HSE12 run on manganese iron silicide MnFeSi8 (space group #65) finished: density of states N(E) averaged over approximately EF ± 0.4 eV = 0.163 states/eV per atom, DOS spin polarization near EF = 4.74 %, largest on-site spin moment = 2.299 Bohr magnetons
PBEsol run on intermetallic Sc2MnFeAu8 (space group #139) finished: density of states N(E) averaged over approximately EF ± 0.4 eV = 0.533 states/eV per atom, DOS spin polarization near EF = -30.86 %, Hill-averaged shear modulus GH = 39.23 GPa, E_VRH = 108.1 GPa, Γ-point frequency of the computational cell's topmost phonon branch = 255.9 cm-1, largest on-site spin moment = 3.951 Bohr magnetons
HISS run on titanium bismuth antimonide Ti2BiSb3 (space group #42) finished: density of states N(E) averaged over approximately EF ± 0.4 eV = 0.277 states/eV per atom
rMS-RPBEl run on Ag7AuSn2Sb2 (space group Fmm2) finished: density of states N(E) averaged over approximately EF ± 0.4 eV = 0.312 states/eV per atom
LDA run on Ir4Pt (space group I4/m) finished: density of states N(E) averaged over approximately EF ± 0.4 eV = 1.028 states/eV per atom
r2SCAN+rVV10 run on magnesium copper oxide MgCuO2 (space group #67) finished: density of states N(E) averaged over approximately EF ± 0.4 eV = 0.270 states/eV per atom
PBEsol run on calcium rhodium tin germanide CaRh3SnGe (space group #187) (remark: doubtful) finished: density of states N(E) averaged over approximately EF ± 0.4 eV = 0.512 states/eV per atom
r2SCAN-L run on Ti3AsN2 (space group P63/mmc) finished: density of states N(E) averaged over approximately EF ± 0.4 eV = 0.531 states/eV per atom
r2SCAN+rVV10+SOC run on La3Y3InGa2Ge3 (space group #5), under biaxial strain of +3% in the (001) plane finished: density of states N(E) averaged over approximately EF ± 0.4 eV = 0.700 states/eV per atom, strain energy Es = 20.25 meV/atom, average in-plane normal stress (+ tensile, − compressive) = 3.892 GPa
PBEsol run on LaPdIn2 (space group Cmcm) finished: density of states N(E) averaged over approximately EF ± 0.4 eV = 0.575 states/eV per atom, Γ-point frequency of the computational cell's topmost phonon branch = 157.2 cm-1
HSE06 run on MgCd2InPd6Si2 (space group #160) finished: density of states N(E) averaged over approximately EF ± 0.4 eV = 0.290 states/eV per atom, Γ-point frequency of the computational cell's topmost phonon branch = 414.9 cm-1
LDA run on hafnium selenide Hf3Se2 (space group #139) finished: density of states N(E) averaged over approximately EF ± 0.4 eV = 0.405 states/eV per atom
PBEsol run on cobalt indium carbide Co3InC (space group #221) finished: density of states N(E) averaged over approximately EF ± 0.4 eV = 0.871 states/eV per atom, Γ-point frequency of the computational cell's topmost phonon branch = 718.9 cm-1
r2SCAN run on Nb6CN5 (space group #164) finished: density of states N(E) averaged over approximately EF ± 0.4 eV = 0.435 states/eV per atom
SOGGA run on ZrTi2Ag3Zn3In3 (space group #35) finished: density of states N(E) averaged over approximately EF ± 0.4 eV = 0.530 states/eV per atom, ΔH_mix relative to TiAgZnIn (P4mm) and ZrAgZnIn (P4mm) = 3.227 meV/atom
LDA run on W3Ta (space group R-3m), on the lattice of W3Fe finished: density of states N(E) averaged over approximately EF ± 0.4 eV = 0.375 states/eV per atom
MS2 run on Ge5C (space group #4), +4.5% strain along the [010] axis, no transverse cell relaxation finished: density of states N(E) averaged over approximately EF ± 0.4 eV = 0.252 states/eV per atom
PBEsol run on Ga2AlNAs2 (space group #8) finished: density of states N(E) averaged over approximately EF ± 0.4 eV = 0.103 states/eV per atom
r2SCAN+SOC run on molybdenum ruthenium rhodium silicide Mo2RuRh3Si2 (space group #107) finished: density of states N(E) averaged over approximately EF ± 0.4 eV = 0.475 states/eV per atom
rev-vdW-DF2+SOC run on ordered Ba0.5Sr0.5NiO3 (space group #225) (remark: doubtful) finished: density of states N(E) averaged over approximately EF ± 0.4 eV = 1.067 states/eV per atom
PBEsol run on intermetallic Nb2WAl (space group #123) finished: density of states N(E) averaged over approximately EF ± 0.4 eV = 0.746 states/eV per atom, Γ-point frequency of the computational cell's topmost phonon branch = 326.5 cm-1
HSE06 run on ordered MgMnSi0.75Ge0.25 (space group #107) (remark: not the ground state) finished: density of states N(E) averaged over approximately EF ± 0.4 eV = 0.281 states/eV per atom, DOS spin polarization near EF = -17.43 %, largest on-site spin moment = 4.161 Bohr magnetons
LDA run on hexagonal Laves phase Be2Mo finished: density of states N(E) averaged over approximately EF ± 0.4 eV = 0.302 states/eV per atom
WC run on intermetallic VCr2 (space group #227) finished: density of states N(E) averaged over approximately EF ± 0.4 eV = 1.263 states/eV per atom
HSE06 run on ordered SrMgAg2Al0.5In1.5 (space group #8) finished: density of states N(E) averaged over approximately EF ± 0.4 eV = 0.354 states/eV per atom, ΔH_mix relative to SrMgAg2In2 (P-3m1) and SrMgAg2Al2 (P-3m1) = 2.877 meV/atom
r2SCAN run on strontium ruthenium nitride Sr4RuN4 (space group #15) finished: density of states N(E) averaged over approximately EF ± 0.4 eV = 0.407 states/eV per atom, Γ-point frequency of the computational cell's topmost phonon branch = 640.6 cm-1
r2SCAN+D3(BJ) run on niobium tin sulfide NbSn3S8 (space group #164), under 1 GPa pressure finished: density of states N(E) averaged over approximately EF ± 0.4 eV = 0.287 states/eV per atom
LDA run on Ti4V2CN5 (space group #156) finished: density of states N(E) averaged over approximately EF ± 0.4 eV = 0.446 states/eV per atom
HSEsol+SOC run on MgCdGe4 (space group P2/m) finished: density of states N(E) averaged over approximately EF ± 0.4 eV = 0.209 states/eV per atom, ΔH_mix relative to MgGe2 (R-3m) and CdGe2 (R-3m) = 7.585 meV/atom
r2SCAN run on Pt4Pd4ZnAg (space group C2/m) finished: density of states N(E) averaged over approximately EF ± 0.4 eV = 1.132 states/eV per atom, Γ-point frequency of the computational cell's topmost phonon branch = 211.5 cm-1, ΔH_mix relative to Pt2Pd2Zn (Immm) and Pt2Pd2Ag (Immm) = 1.999 meV/atom
AM05 run on scandium silicide ScSi2 (space group #11) finished: density of states N(E) averaged over approximately EF ± 0.4 eV = 0.391 states/eV per atom
r2SCAN+SOC run on ordered W0.4Mo0.6 (space group #69) finished: density of states N(E) averaged over approximately EF ± 0.4 eV = 0.505 states/eV per atom